Simulation summary

Compound  Space group  Theory  Remark  Result
Ir$_{8}$As$_{23}$Se  Pm  DFT-r2SCAN  -  largest atomic moment 0.20 μB; magnetisation 0.00 T; lead of parallel spins over the best other order -5 meV per magnetic atom
Fe6GaAl5  C2/m  DFT-r2SCAN  -  largest atomic moment 2.42 μB; magnetisation 0.00 T; size of the spin polarisation at Fermi level 0.00 %
barium molybdenum oxide (BaMo$_{6}$O$_{10}$)  Pnma  r²SCAN+U  the magnetic order is undecided  largest atomic moment 1.43 μB; magnetisation 0.11 T
TiTa3Nb6  P21/m  DFT-r2SCAN  the magnetic order is undecided  largest atomic moment 0.42 μB; magnetisation 0.00 T; size of the spin polarisation at Fermi level 0.00 %; lead of parallel spins over the best other order -3 meV per magnetic atom
Mn16TiSi15O48  P1  r²SCAN+U  -  largest atomic moment 4.24 μB; magnetisation 0.00 T; lead of parallel spins over the best other order -14 meV per magnetic atom
titanium tantalum nitride (TiTa$_{2}$N$_{4}$)  Cmcm  DFT-r2SCAN  the magnetic order is undecided  largest atomic moment 0.06 μB; magnetisation 0.02 T; size of the spin polarisation at Fermi level 35 %; lead of parallel spins over the best other order 1 meV per magnetic atom
iron gallium silicide (Fe$_{5}$Ga$_{3}$Si$_{2}$)  Cmcm  DFT-r2SCAN  -  largest atomic moment 2.44 μB; magnetisation 0.00 T; size of the spin polarisation at Fermi level 0.00 %; lead of parallel spins over the best other order -24 meV per magnetic atom
TiSCl  Pmmn  r²SCAN+rVV10  -  largest atomic moment 0.52 μB; magnetisation 0.00 T; size of the spin polarisation at Fermi level 0.00 %; lead of parallel spins over the best other order -13 meV per magnetic atom
Cu$_{20}$NbO$_{12}$(AsO$_{4}$)$_{7}$  P1  r²SCAN+U  -  largest atomic moment 0.70 μB; magnetisation 0.00 T; lead of parallel spins over the best other order -11 meV per magnetic atom
VBe$_{8}$Sn$_{3}$Si$_{4}$P$_{16}$  I$\bar{4}$  HSEsol  -  largest atomic moment 1.13 μB; magnetisation 0.00 T; lead of parallel spins over the best other order -10 meV per magnetic atom
SrNi$_{2}$(AsO$_{4}$)$_{2}$  R$\bar{3}$  r²SCAN+U  -  largest atomic moment 1.71 μB; magnetisation 0.00 T; lead of parallel spins over the best other order -4 meV per magnetic atom
LiNiNbO4  P4122  DFT-HSE06  -  largest atomic moment 1.69 μB; magnetisation 0.00 T; lead of parallel spins over the best other order -2 meV per magnetic atom